Simulation summary

r²SCAN predicts that Ba2ZnCd3Ge4 (C222) (on the lattice of Ba2MgCd3Ge4) has a lowest optical phonon at the zone centre (negative if imaginary) of 36.47 cm⁻¹.
r²SCAN gives MgRh5 (P-62m) (+2% biaxial strain in the (0001) plane) (remark: without LO-TO splitting) a highest zone-center phonon of 301 cm-1.
PET-OMAD-S (machine-learned potential) predicts that LaInTe2 (Amm2) has a volume of 30.5 Å³/atom.
PBEsol gives Hg4S3Se (P3m1) a bulk modulus of 57 GPa.
PBEsol predicts that InAlN2 (R-3m) (+2.4% biaxial strain in the (0001) plane) (remark: without LO-TO splitting) has a highest zone-center phonon of 577 cm-1.
HSE06 predicts that MgCdGe2As4 (I-4) has a formation energy of -0.26 eV/atom.
TPSSh gives RbKCa2P2 (P4mm) a volume of 32.6 Å³/atom.
r2SCAN+SOC predicts that HfAuCu4 (F-43m) (+2% biaxial strain in the (001) plane) has a volume of 13.9 Å³/atom.